Calculated properties

elemental rhodium [Fm-3m, cubic], atomic oxygen adsorbed on the (111) surface, unreconstructed, with the B step (close-packed, with a triangular microfacet), on the vicinal (332) surface with terraces 12.3 Å wide, one O per 8.0 Å of step, with O at the step, in an hcp hollow, bonded to 2 Rh of the terrace and 1 Rh of the step's edge
functional: PBEsol
vertical position with respect to the bulk-terminated step edge (positive upward): 1.21 Å
signed horizontal distance from the ideal, unrelaxed step edge (downhill positive): -1.59 Å
nearest O–Rh separation: 1.98 Å

the gas-phase dissociative ionization e⁻ + SiCl3(NMe2) → SiCl3⁺ + NMe2 + 2 e⁻
functional: PBE0-D3(BJ)//ωB97X-D3(BJ)
remark: not checked against measurements
minimum energy thermochemically required for the reaction at 0 K: 11.89 eV

a free-standing (001) film of 6 cation layers cut from θ (C2/m) Al2O3, indexed on a 11.8 × 2.9 × 5.6 Å cell, in-plane lattice relaxed, with areas as cut, bare
functional: HSE06 on r2SCAN+rVV10 geometries
remark: not checked against measurements; the film left that phase as it relaxed, and what it became depends on the search; the k-mesh can miss a band edge
average ionization potential of the two surfaces: 8.05 eV
mean electron affinity of the two faces: 3.06 eV
calculated VBM–CBM gap (counting any surface states): 4.99 eV

Mo(110)-(2×1) with 0.5 ML of O in threefold hollow sites, Si atom (bonded to 3 H and N; Si-N 1.75 Å) of intact adsorbed trisilylamine, θ = 0.89 nm⁻²
functional: RPBE ΔSCF on r2SCAN+rVV10 geometries
remark: not checked against measurements; at best metastable, as a reacted form is lower
Si 2p3/2 binding energy plus the adsorbate-free surface's work function, minus the 2p3/2 binding energy of Si bonded to 3 H and N in gaseous SiH3(NSi2H6): -0.89 eV

t-hafnium(IV) oxide, N_O
functional: DD-RSH-CAM
remark: a charge may not be stable; this method missed its lab check
(4+/3+) transition level above the valence band: 2.65 eV
(4+/3+) transition level below the conduction band: 4.67 eV
(3+/2+) triple donor level above the valence band: 2.74 eV
(3+/2+) triple donor level below the conduction band: 4.58 eV
(2+/1+) double donor level above the valence band: 2.80 eV
(2+/1+) double donor level below the conduction band: 4.52 eV

gaseous Fe(allyl), name: (allyl)iron
functional: PBE0-D3(BJ)//ωB97X-D3(BJ)
remark: a ground state's spin is unsure
E_elec(S = 3/2) − E_elec(S = 5/2): 0.22 eV

4H-carborundum [P63mc, hexagonal], Mo_i, total magnetic moment 2 μB for q = +2 and 1 μB for q = +1
functional: HSE06 + one-dimensional multiphonon theory
remark: the spin is unsure; the carrier changes its orbital on the way; from an extrapolated curve; such values missed their lab check badly, and real capture can be far faster
direct nonradiative multiphonon hole capture cross section at room temperature, initial charge state +1: 5.3e-20 cm²
direct nonradiative multiphonon hole capture cross section at T = 150 K, initial charge state +1: 7.4e-21 cm²
direct nonradiative multiphonon hole capture cross section at T = 450 K, initial charge state +1: 1.7e-19 cm²
direct multiphonon hole capture coefficient at room temperature for the defect in charge state +1: 4.8e-13 cm³/s
local Arrhenius activation energy of the cross-section for capturing a hole at charge +1, near 300 K: 0.07 eV

interstitial H in amorphous In-Zn oxide (In:Zn = 1:1), mean over samples, Fermi level at the conduction band minimum, against ½H2
functional: r2SCAN
remark: a learned potential made the glass; the activation energy is too high, to judge by measurements
E_form,min + E_mig (long-range), charge +1: -0.27 eV

a free-standing (100) film of 6 cation layers cut from β (C2/m) Ga2O3, indexed on a 12.2 × 3.0 × 5.8 Å cell, 2×1 cell, with 1 NH3 taken up on each face per 35 Å² cell
functional: r2SCAN+rVV10
remark: the same calculation in HSE06 missed its lab check; sensitive to the arrangement of H; the k-mesh can miss a band edge
average bulk-referenced IP of the two surfaces: 4.69 eV

gaseous BOF2⁺, triplet, cation of: difluorooxoboron
functional: ωB97X-D3(BJ)
distance between B and O: 1.649 Å
B(center)–F(ligand) distance: 1.267 Å
angle subtended at B by two F atoms: 141 deg
F–B–O angle: 110 deg

amorphous InGaZnO4 of low density (4.75 g/cm³), Ga atom (bonded to 4 O; 2.41 Å from the defect) at interstitial H (charge -1; as a hydroxyl; nearest metals Ga at 2.4 Å, Zn at 2.5 Å, In at 2.5 Å, Zn at 3.0 Å and In at 3.0 Å)
functional: r2SCAN
remark: such values missed their lab check; a learned potential made the glass; it may ionize in a larger cell; metals trap two of the electrons, and in HSE06 such forms are almost never as stable as charge +1; the sign means little, as η is near 1
gallium-71 quadrupolar coupling C_Q: -24.3 MHz
asymmetry parameter of the nuclear quadrupole interaction: 0.91

[In(NH3)(H2O)5]3+ in water, oct., spin mult. 1
functional: ωB97M-V/SMD//B3LYP-D4 with 12 explicit outer waters
total charge on the outer waters from IAO population analysis: 0.85 e

the reaction CH3CHCH2* → CH2CHCH2* + H* on Co(0001)
functional: RPBE//rev-vdW-DF2
ETS − EIS, with the adsorbed reactant as initial state: 0.72 eV
ETS − E(gas-phase reactant): 0.64 eV

Mo atom dissolved interstitially in amorphous TiO2, q = +3, midgap Fermi level, mean over the most stable site in each supercell
functional: DD-PBE0 on r2SCAN geometries
remark: not checked against measurements; a learned potential made the glass
insertion energy relative to an isolated Mo atom: -8.44 eV

gas-phase reaction Zr(NH2)2(NMe2)2 → Zr(NH2)(NMe2)2 + NH2
functional: PBE0-D3(BJ)
remark: not checked against measurements
bond dissociation enthalpy, ΔH_298: 398.6 kJ mol⁻¹
entropy change of the reaction at 298 K and 1 bar: 149 J/(mol K)

the reaction Ti(NH3)F* → TiF* + NH3* on N/Ti-terminated TiN(100)
functional: r2SCAN+rVV10//rev-vdW-DF2
remark: the same calculation in rev-vdW-DF2 missed its lab check
ETS − EIS, with the adsorbed reactant as initial state: 0.61 eV

amorphous indium gallium zinc oxide with an atomic ratio of In:Ga:Zn = 1:3:2, O atom (bonded to 3 Ga at 1.81 to 1.88 Å), quenched sample no. 3, free of defects
functional: r2SCAN
remark: such values missed their lab check; a learned potential made the glass
oxygen-17 quadrupolar coupling C_Q: 4.17 MHz
asymmetry parameter of the nuclear quadrupole interaction: 0.20

interstitial O in non-crystalline Ga-Zn oxide of metal ratio Ga:Zn = 1:5, Fermi level at the conduction band edge, relative to ½O2
functional: HSE06 (relaxed in HSE06)
remark: a learned potential made the glass; not checked against measurements, and a related check on crystals missed
standard deviation of the site-dependent formation energy for the charge state q = 0: 0.14 eV
standard deviation of the site-dependent formation energy for the charge state q = -1: 0.28 eV
standard deviation of the site-dependent formation energy for the charge state q = -2: 0.20 eV

α-quartz SiO2 [P3221], C on O's site next to Sn on Si's site, charge -1, spin 1/2, about C1 symmetry, nucleus: O with 2 Si at 1.60 to 1.64 Å, 2.81 Å from the atom with the most spin
functional: HSE06
PAW-sphere p spin population of the atom: 0.024 electrons

tetragonal barium metatitanate, Na_Ba
functional: DD-RSH-CAM
remark: the perfect host is probably unstable at 0 K; this method missed its lab check
(1+/1-) transition level above the valence band: 1.17 eV
(1+/1-) transition level below the conduction band: 3.18 eV

one NO molecule on suspended single-layer h-BN with a tetravacancy (one N plus its three neighbors) whose 6 edge atoms are substituted with O
functional: transition-state theory on rev-vdW-DF2 on r2SCAN+rVV10 geometries
remark: not checked against measurements; a lower site may be missing; rough, by a factor of ten or more; no tunnelling
common logarithm of the passage rate in s⁻¹ through one opening from gas at 1 bar and 25 °C: -6.4
common logarithm of the passage rate in s⁻¹ through one opening from gas at 1 bar and 400 °C: -0.2

wurtzite aluminium nitride [P63mc, hexagonal], Sn_Al, -1 charge state, 1 × 10²⁰ defects per cm³, excluding phonon scattering by free carriers
functional: r2SCAN + T-matrix and Boltzmann transport
remark: this method missed its lab check on dopants that give free carriers; the defect's scattering is probably a little low
average inverse phonon lifetime due to defects at 2 THz: 48 ns⁻¹
average inverse phonon lifetime due to defects at 3 THz: 110 ns⁻¹
average inverse phonon lifetime due to defects at 4 THz: 190 ns⁻¹
average inverse phonon lifetime due to defects at 6 THz: 120 ns⁻¹
average inverse phonon lifetime due to defects at 8 THz: 130 ns⁻¹
average inverse phonon lifetime due to defects at 12 THz: 150 ns⁻¹

isolated neutral Br–Au atom pair, lowest electronic state located, positive if the negative end points away from Au
functional: scalar-relativistic r2SCAN
dipole moment at a separation of 1.4 Å: 1.56 D
dipole moment at a separation of 1.5 Å: 1.73 D
dipole moment at a separation of 1.6 Å: 1.87 D
dipole moment at a separation of 1.8 Å: 2.10 D
dipole moment at a separation of 2 Å: 2.37 D
dipole moment at a separation of 2.2 Å: 2.71 D

electron-induced loss of a singly charged iodine cation from gas-phase PI3 leaving neutral PI2 and 2 free electrons
functional: CCSD(T)//ωB97X-D3(BJ)
remark: not checked against measurements
minimum energy thermochemically required for the reaction at 0 K: 12.03 eV

SiHI on tetragonal MoSi2(112) with Si termination
functional: RPBE//rev-vdW-DF2
remark: the same calculation in rev-vdW-DF2 missed its lab check
formation energy relative to SiH4(g), HI(g) and H2(g): -0.92 eV

Lu5Ge3 [P63/mcm], r2SCAN structure
functional: r2SCAN + Boltzmann transport with a constant mean free path
remark: this method missed its lab check
low-field Hall coefficient R0 for H ∥ a at T = 295 K: -7.00 ×10⁻¹⁰ m³/C
RH (ordinary, B → 0, B ∥ c, T = 295 K, negative if electron-like): -22.2 ×10⁻¹⁰ m³/C
ordinary RH at 295 K (low-field limit, directional average, negative if electron-like): -12.1 ×10⁻¹⁰ m³/C

Si–O scission by HF2⁻(aq) at the Si(OH)2-O linkage of the ring cluster Si(OH)2O(SiH2O)2 representing strained SiO2, with 3 extra explicit water molecules and 1 M etchant, via an associative route
functional: LC-ωPBE-D3(BJ)/SMD//B3LYP-D4
remark: this method missed its lab check; the change with temperature is unreliable
log10(k_Eyring/s⁻¹) per bond at 80 °C with 1 mol/L etchant: 4.0

cassiterite (tin(IV) oxide), P_Sn, net charge +1 e
functional: PBEsol
on-site IFC of P (softest axis): 15.6 eV/Å²
on-site IFC of P (intermediate axis): 23.0 eV/Å²
on-site spring constant k_max of phosphorus in the direction of greatest stiffness: 28.6 eV/Å²

gas-phase reaction GeEtCl3 → GeHCl3 + C2H4
functional: ωB97M(2)//PBE0-D3(BJ)
remark: not checked against measurements
reaction enthalpy at 298 K: 145.6 kJ mol⁻¹

AlN (wurtzite), Ca content 16.7% and Zr content 16.7% of cation sites, (0001)-oriented film at 0% biaxial strain, single Al32Ca8Zr8N48 special quasirandom structure, monodomain
functional: r2SCAN
remark: not checked against measurements
e33: 1.67 C/m2
e31: -0.75 C/m2
e15: -0.31 C/m2
e31,f: -1.60 C/m2

molybdenum mononitride [Pnma, orthorhombic], Ti_Mo
functional: r2SCAN
QTAIM atomic charge q(Ti): 1.73 e
local magnetic moment on Ti: 0.0 μ_B
V_rel: -1.1 Å3
nearest Ti–N separation: 2.12 Å
nearest Ti–Mo separation: 2.65 Å

Si(111) surface with each topmost Si atom bonded to one H atom, etch step (*Si)3SiBr + HF(g) → (*Si)2SiBrF + *SiH (HF breaking the Si-Si back bond), supercell cross-section 1.15 nm²
functional: RPBE//r2SCAN+rVV10
remark: not checked against measurements
E_ads = E(surface + reactant) − E(surface) − E(reactant): -0.06 eV